We ran r²SCAN+rVV10 on glassy Si–La–O–N (29.9 at.% Si, 8.4 at.% La, 40.1 at.% O and 21.6 at.% N) (remark: a learned potential made the glass) and found that its amorphous limit of thermal conductivity (Cahill–Pohl) at 300 K is 1.1 W/m-K, its κ_min (Cahill-Pohl, high-T limit) is 1.2 W/m-K, its longitudinal acoustic velocity is 6.02 km s⁻¹ and its shear sound velocity is 3.32 km s⁻¹. When glassy AsSe (atomic ratio As:Se = 33:67) is calculated with r²SCAN+rVV10 (remark: a learned potential made the glass; its conductivities tend to be high), the amorphous limit of thermal conductivity (Cahill–Pohl) at 300 K is 0.25 W/m-K, the κ_min (Cahill-Pohl, high-T limit) is 0.26 W/m-K, the longitudinal acoustic velocity is 2.14 km s⁻¹ and the shear sound velocity is 1.12 km s⁻¹. When glassy GeTeSe (atomic ratio Ge:Te:Se = 34:40:26) is calculated with r²SCAN+rVV10 (remark: a learned potential made the glass; its conductivities tend to be high), the amorphous limit of thermal conductivity (Cahill–Pohl) at 300 K is 0.26 W/m-K, the κ_min (Cahill-Pohl, high-T limit) is 0.26 W/m-K, the longitudinal acoustic velocity is 2.26 km s⁻¹ and the shear sound velocity is 1.24 km s⁻¹. We ran r²SCAN+rVV10 on amorphous As33Ge32Se35 (remark: a learned potential made the glass; its conductivities tend to be high) and found that its amorphous limit of thermal conductivity (Cahill–Pohl) at 300 K is 0.36 W/m-K, its κ_min (Cahill-Pohl, high-T limit) is 0.37 W/m-K, its longitudinal acoustic velocity is 2.79 km s⁻¹ and its shear sound velocity is 1.55 km s⁻¹. When glassy Hf23.6Si4.9Ba4.6Al2.1O64.8 is calculated with r²SCAN+rVV10 (remark: a learned potential made the glass), the amorphous limit of thermal conductivity (Cahill–Pohl) at 300 K is 0.83 W/m-K, the κ_min (Cahill-Pohl, high-T limit) is 0.90 W/m-K, the longitudinal acoustic velocity is 4.53 km s⁻¹ and the shear sound velocity is 2.37 km s⁻¹. We ran r²SCAN+rVV10 on glassy Si26.7Al4.5La3.5O65.3 (remark: a learned potential made the glass; the cells have voids) and found that its amorphous limit of thermal conductivity (Cahill–Pohl) at 300 K is 1.0 W/m-K, its κ_min (Cahill-Pohl, high-T limit) is 1.1 W/m-K, its longitudinal acoustic velocity is 5.55 km s⁻¹ and its shear sound velocity is 3.22 km s⁻¹. When glassy Hf–Y–Zr–O–N (26.4 at.% Hf, 7.5 at.% Y, 5.5 at.% Zr, 32.2 at.% O and 28.5 at.% N) is calculated with r²SCAN+rVV10 (remark: a learned potential made the glass), the amorphous limit of thermal conductivity (Cahill–Pohl) at 300 K is 0.91 W/m-K, the κ_min (Cahill-Pohl, high-T limit) is 1.0 W/m-K, the longitudinal acoustic velocity is 5.06 km s⁻¹ and the shear sound velocity is 2.62 km s⁻¹. When glassy GeSeS (atomic ratio Ge:Se:S = 28:16:56) is calculated with r²SCAN+rVV10 (remark: a learned potential made the glass; its conductivities tend to be high), the amorphous limit of thermal conductivity (Cahill–Pohl) at 300 K is 0.28 W/m-K, the κ_min (Cahill-Pohl, high-T limit) is 0.28 W/m-K, the longitudinal acoustic velocity is 2.30 km s⁻¹ and the shear sound velocity is 1.28 km s⁻¹. When glassy Ti17.8Nb8.6Bi6.6O67 is calculated with r²SCAN+rVV10 (remark: a learned potential made the glass), the amorphous limit of thermal conductivity (Cahill–Pohl) at 300 K is 0.89 W/m-K, the κ_min (Cahill-Pohl, high-T limit) is 0.99 W/m-K, the longitudinal acoustic velocity is 4.73 km s⁻¹ and the shear sound velocity is 2.56 km s⁻¹. When amorphous Ti50Ta30Zr20 oxide is calculated with r²SCAN+rVV10 (remark: a learned potential made the glass), the amorphous limit of thermal conductivity (Cahill–Pohl) at 300 K is 0.98 W/m-K, the κ_min (Cahill-Pohl, high-T limit) is 1.1 W/m-K, the longitudinal acoustic velocity is 5.22 km s⁻¹ and the shear sound velocity is 2.69 km s⁻¹. When amorphous Ge8Se92 is calculated with r²SCAN+rVV10 (remark: a learned potential made the glass; its conductivities tend to be high), the amorphous limit of thermal conductivity (Cahill–Pohl) at 300 K is 0.23 W/m-K, the κ_min (Cahill-Pohl, high-T limit) is 0.23 W/m-K, the longitudinal acoustic velocity is 1.98 km s⁻¹ and the shear sound velocity is 1.04 km s⁻¹. When glassy Zr17.3Hf9.4La8O65.3 is calculated with r²SCAN+rVV10 (remark: a learned potential made the glass), the amorphous limit of thermal conductivity (Cahill–Pohl) at 300 K is 0.91 W/m-K, the κ_min (Cahill-Pohl, high-T limit) is 1.0 W/m-K, the longitudinal acoustic velocity is 5.03 km s⁻¹ and the shear sound velocity is 2.61 km s⁻¹. We ran r²SCAN+rVV10 on glassy Al24.5Si11.1Mg2.7O61.7 (remark: a learned potential made the glass) and found that its amorphous limit of thermal conductivity (Cahill–Pohl) at 300 K is 1.3 W/m-K, its κ_min (Cahill-Pohl, high-T limit) is 1.6 W/m-K, its longitudinal acoustic velocity is 7.09 km s⁻¹ and its shear sound velocity is 3.95 km s⁻¹. When glassy Nb12.8Ta8.9Ti8O70.3 is calculated with r²SCAN+rVV10 (remark: a learned potential made the glass), the amorphous limit of thermal conductivity (Cahill–Pohl) at 300 K is 0.83 W/m-K, the κ_min (Cahill-Pohl, high-T limit) is 0.91 W/m-K, the longitudinal acoustic velocity is 4.49 km s⁻¹ and the shear sound velocity is 2.46 km s⁻¹. When glassy AsTeSe (atomic ratio As:Te:Se = 42:23:35) is calculated with r²SCAN+rVV10 (remark: a learned potential made the glass; its conductivities tend to be high), the amorphous limit of thermal conductivity (Cahill–Pohl) at 300 K is 0.26 W/m-K, the κ_min (Cahill-Pohl, high-T limit) is 0.26 W/m-K, the longitudinal acoustic velocity is 2.20 km s⁻¹ and the shear sound velocity is 1.19 km s⁻¹. We ran r²SCAN+rVV10 on glassy Si–La–Al–O–N (24.4 at.% Si, 11.2 at.% La, 1.9 at.% Al, 50.6 at.% O and 11.9 at.% N) (remark: a learned potential made the glass) and found that its amorphous limit of thermal conductivity (Cahill–Pohl) at 300 K is 0.96 W/m-K, its κ_min (Cahill-Pohl, high-T limit) is 1.1 W/m-K, its longitudinal acoustic velocity is 5.46 km s⁻¹ and its shear sound velocity is 2.88 km s⁻¹.